Compound & Space group & System & Functional & Valence band maximum below the vacuum level [eV] \\
\hline
SiO$_{2}$ & - & (0001)-oriented film, about 7 Å thick, with Se for the outermost O & DFT (PBE) & 6.41 \\
Cd2AsI & P3m1 & sheet, 1 layer & HSE06 hybrid DFT & 4.58 \\
(1 0 0) tetragonal HfO$_{2}$ surface & - & 12.4 Å film & HSE06@PBE & 6.61 \\
(1 1 0) zinc-blende SnC surface & - & 8.9 Å film, hydrogen-capped & DFT-LDA & 4.67 \\